Simulation summary

We ran AM05 on Pb3STe2 (Immm) (remark: doubtful: it includes the strain energy of another functional's geometry) and found that its ΔH_f is -0.38 eV per atom. When ordered Hf0.5Ti0.5Te2 (C2/m, monoclinic) is calculated with PET-OMat-S (machine-learned potential) (remark: doubtful: it includes the strain energy of another functional's geometry), the ΔH_f is -0.75 eV per atom. We ran PET-OMAD-S (machine-learned potential) on CaPd5AlGa (Cmmm, orthorhombic) and found that its ΔH_f is -0.74 eV per atom. When Mg3WPt12 (P4/mmm) is calculated with HSE06 (remark: doubtful: it includes the strain energy of another functional's geometry), the ΔH_f is -0.62 eV per atom. When AgAu2PdIn2 (P3m1, trigonal) is calculated with PBEsol, the ΔH_f is -0.22 eV per atom. We ran r2SCAN on Mo3Pt5 (Pbam, orthorhombic) and found that its ΔH_f is -0.23 eV per atom. We ran MS-PBEl on TiW2Ga3 (Cmmm) and found that its ΔH_f is -0.06 eV per atom. We ran MS-PBEl on CaCrCoC2 (I-4m2, tetragonal) and found that its ΔH_f is 0.02 eV per atom. We ran PBEsol+D3(BJ) on Sb2AlP2As (I4/mmm, tetragonal) and found that its ΔH_f is -0.05 eV per atom. When CsSrCaO6Cl (R3, rhombohedral) is calculated with r2SCAN, the ΔH_f is -1.21 eV per atom. When CuSi (P63/mmc, hexagonal) is calculated with PBEsol+D3(BJ), the ΔH_f is 0.45 eV per atom. We ran LDA on In2WO6 (I-42m, tetragonal) and found that its ΔH_f is -2.08 eV per atom. When MoP2 (C2/m, monoclinic) is calculated with PBEsol, the ΔH_f is -0.62 eV per atom. When NbZrSe2Te2 (Cm, monoclinic) is calculated with rev-vdW-DF2, the ΔH_f is -0.86 eV per atom. When Sr2BiI (R-3m) is calculated with HSE06, the ΔH_f is -1.43 eV per atom. We ran PET-OMat-S (machine-learned potential) on Mg2CdS2Te (Cmc21) and found that its ΔH_f is -1.02 eV per atom.